DFT results

trigonal NaTlZrCl$_{6}$ (No. 163) by r2SCAN+rVV10 shifted to the HSE06 gap -> onset of direct absorption at 1 per μm 4.07 eV, calculated onset above band gap 0.32 eV, onset of direct absorption at 10 per μm 4.23 eV, direct absorption at 589 nm 0.00 per μm, efficiency of an ideal solar cell 0.5 μm thick by direct absorption 0.0 %
Tl3IBrF (P21/m) by r2SCAN+rVV10 -> mean Bader charge (Tl) 0.68 e, mean Bader charge (I) -0.60 e, mean Bader charge (Br) -0.65 e, mean Bader charge (F) -0.80 e
K2PbUBr8 (P2/m) by r2SCAN+U -> nearest neighbours (U–Br) 2.79 Å, nearest neighbours (Pb–Br) 2.91 Å, nearest neighbours (K–Br) 3.15 Å
monoclinic K$_{2}$Pu$_{2}$VS$_{6}$ (No. 12) by r2SCAN+rVV10 -> mean Bader charge (K) 0.82 e, mean Bader charge (Pu) 1.90 e, mean Bader charge (V) 1.49 e, mean Bader charge (S) -1.16 e